Calculated properties

ordered Al0.5In0.5S [No. 160] / PET-OMAD-S (machine-learned potential) / Hill shear modulus 32.34 GPa / modulus of elasticity (Hill average) 82.46 GPa / C11 110.9 GPa / C12 38.38 GPa / C13 32.05 GPa / C33 122.7 GPa